ScAg2Al5 in Pmma by r²SCAN → magnetic moment 0.00 μB per atom
TbRuAsO in P4/nmm by r²SCAN (remark: 4f moments left out) → magnetic moment 0.00 μB per atom